First-principles data

When MoReTe4 (C2/m) (+2.4% uniaxial strain along [010]) is calculated with rev-vdW-DF2, the longest Re–neighbour distance in the first coordination sphere is 3.097 Å and the average strain perpendicular to the loading direction is -1.186 %.
When Re3S4Cl (P-1) is calculated with PBE+D3(BJ), the longest Re–neighbour distance in the first coordination sphere is 2.651 Å.
We ran r²SCAN on MoReS2Te2 (Imm2, orthorhombic) and found that its longest Re–neighbour distance in the first coordination sphere is 2.352 Å.
We ran PBE on ReB4 (Immm, orthorhombic) (+1.5% biaxial strain in the (010) plane) and found that its longest Re–neighbour distance in the first coordination sphere is 2.315 Å and its strain along the (010) plane normal is -0.869 %.